Computed values

ZnBaGe (P63/mmc, no. 194), CB electrons by r2SCAN + SOC (remark: The undoped crystal's own electrons and holes change the coefficient by 10 μV/K or more up to 10²¹ per cm³ at 300 K, up to 10²¹ at 600 K and up to 10²¹ at 900 K, and the second set's often at heavier doping and lower temperature too. Those values hang on the overlap, and on giving electrons and holes the same relaxation time. r2SCAN can close a real gap. HSE06 gives these bands no gap) → thermoelectric power (TEP) at 900 K with doping of 1e+19 per cubic centimetre -1 μV/K
TlCrVCl6 (P-31c) by r2SCAN + SOC → Cr orbital moment for magnetization along the c axis -0.017 μ_B, Cr orbital moment for magnetization along [1 −1 0] -0.018 μ_B
Pt6RhCo5 (Immm, no. 71) by r2SCAN + SOC → Rh orbital moment for magnetization along the b axis 0.071 μ_B, m_L(Rh) with spins along the a direction 0.046 μ_B
P63/mmc Ti2GaN(10-11) on Cm B4C(010) by r2SCAN+rVV10 → dipole-induced potential shift at the interface -1.04 eV
In2MnCl4 (Pbam, no. 55) by r2SCAN + SOC → Mn orbital moment for magnetization along the c axis 0.005 μ_B, m_L(Mn) with spins along the a direction 0.005 μ_B
La2Ir2Ge (C2/c), 193Ir Mössbauer spectrum by r2SCAN → ΔE_Q(Ir) 6.46 mm/s, iridium electric field gradient (V_zz) 38.6 ×10²¹ V/m², η_Q(Ir) 0.73
Cr2ZrSbO8 (Cmmm) by HSE06 → calculated band-gap energy 0.5 eV
Ga2Cu5Mn (P4/mmm, no. 123) by r2SCAN + SOC → Mn orbital moment for magnetization along the c axis 0.013 μ_B, m_L(Mn) with spins along the a direction 0.008 μ_B
YNaP2O7 (P21, no. 4), at a temperature of 300 K by r2SCAN → Γ_4ph as a percentage of Γ_total for heat-carrying phonons 10, tunnelling contribution as a percentage of thermal conductivity 33
CeScH2Br4 (P-6m2) by HSE06 → calculated smallest direct gap 3.23 eV
cubic InN, S dopant on a N site (SN), chemical potentials set by the host's decomposition products by r2SCAN with HSE06 band edges (remark: further charges may be stable; Its formation energy is below zero at every Fermi level, so either the crystal takes up this defect in bulk, or a competing phase that would limit it isn't listed) → formation energy E_f of the defect with charge +1 for a Fermi level at the top of the valence band -0.75 eV, formation energy E_f of the defect with charge 0 for a Fermi level at the top of the valence band -0.28 eV
L12 Au3Ag, 197Au Mössbauer parameters by r2SCAN → ΔE_Q(Au) -0.45 mm/s, gold electric field gradient (V_zz) -4.25 ×10²¹ V/m², η_Q(Au) 0.00
Ge5As2Te8 (P-3m1, no. 164), CB electrons by HSE06 + SOC → thermoelectric power (TEP) at 900 K with doping of 1e+18 per cubic centimetre 106 μV/K, thermoelectric power (TEP) at 900 K with doping of 1e+19 per cubic centimetre 61 μV/K
α-PbO2-type GeO2 (Pbcn, no. 60), S dopant on an O site (SO), in the growth limit that most favours this defect by r2SCAN with HSE06 band edges → formation energy E_f of the defect with charge +3 for a Fermi level at the top of the valence band -1.07 eV, formation energy E_f of the defect with charge +2 for a Fermi level at the top of the valence band -0.61 eV, formation energy E_f of the defect with charge +1 for a Fermi level at the top of the valence band 1.56 eV
ScMgPt (Pnma) by r2SCAN → platinum electric field gradient (V_zz) 10.6 ×10²¹ V/m², η_Q(Pt) 0.77
MoSe2/GeBi2Te4 van der Waals heterostructure by r2SCAN+rVV10 with HSE06 band edges → conduction band lineup (top layer measured from the bottom layer) 0.965 eV
SrMg3Au (P21/m) by r2SCAN → size of the Au NMR quadrupolar coupling C_Q 244 MHz, highest NQR transition frequency for Au 135 MHz
a-O-Ga (40 at.% Ga, balance O), Cu dopant on a Ga site (CuGa), average over sites by r2SCAN (remark: the same calculation in HSE06 failed its lab check; a learned potential made the glass) → (0/-) thermodynamic transition level above the valence band edge 1.19 eV, (-/2-) thermodynamic transition level above the valence band edge 3.07 eV
Sr2NbN3 (C2/c), N vacancy, site 8f at 0.17 0.34 0.37, in the growth that favours it most by r2SCAN with HSE06 band edges (remark: further charges may be stable) → midgap formation energy 0.16 eV
Ir2BaF12 (P-1, no. 2), 193Ir Mössbauer parameters by r2SCAN+rVV10 → ΔE_Q(Ir) 6.38 mm/s, iridium electric field gradient (V_zz) 41.4 ×10²¹ V/m², η_Q(Ir) 0.06
Be2RbF5 (C2, no. 5) by r2SCAN → root-mean-square displacement of rubidium atoms along a at 298 K 0.138 Å, root-mean-square displacement of rubidium atoms along b at 298 K 0.140 Å, root-mean-square displacement of rubidium along the c axis at 298 K 0.170 Å, root-mean-square displacement of beryllium atoms along a at 298 K 0.109 Å, root-mean-square displacement of beryllium atoms along b at 298 K 0.116 Å, root-mean-square displacement of beryllium along the c axis at 298 K 0.137 Å
Rh2CuF11 (Iba2, no. 45) by r2SCAN+rVV10 → m(Cu) 0.78 μ_B, m(Rh) 0.74 μ_B
defect spinel Ti3Zn2O8, CB electrons by r2SCAN + SOC → peak thermoelectric power factor per relaxation time at 900 K 14 ×10¹⁰ W/(m K² s)
Co3CrTa2 (R-3m, no. 166) by r2SCAN → shear modulus 93.2 GPa, Young's modulus of elasticity 245 GPa, universal elastic anisotropy (A_U) 0.32
a-Al0.54Si0.36La0.1O1.68 by r2SCAN+U with HSE06's shift (remark: a learned potential made the glass) → calculated band gap energy by the Tauc method 6.234 eV, refractive index (633 nm) 1.636
PaCu2Li2Te4 (C2/m, no. 12) by HSE06 → calculated band-gap energy 0.4 eV
AlGaIrCa (Cmc21, no. 36) by r2SCAN → iridium electric field gradient (V_zz) 14.7 ×10²¹ V/m², η_Q(Ir) 0.12
TiCa6O8 (Fm-3m, no. 225) by r2SCAN → effective mass of the electron polaron 7.1 m_e
Sr2ScSbO6 (P21/c), Mg on Sc's site, in the growth that favours it most by r2SCAN with HSE06 band edges → formation energy E_f of the defect with charge 0 for a Fermi level at the top of the valence band 0.93 eV
InCuPtPd (Pmmm, no. 47) by r2SCAN → platinum electric field gradient (V_zz) -15.2 ×10²¹ V/m², η_Q(Pt) 0.94
Ba6Hf5S16 (I4/mmm) by HSE06 + SOC → carrier concentration n = p in the undoped material at 600 K 2.4e+14 cm^-3
Ca2CoIr2 (Immm) by r2SCAN → iridium electric field gradient (V_zz) 17.4 ×10²¹ V/m², η_Q(Ir) 0.25, size of the Ir NMR quadrupolar coupling C_Q 343 MHz, highest NQR transition frequency for Ir 173 MHz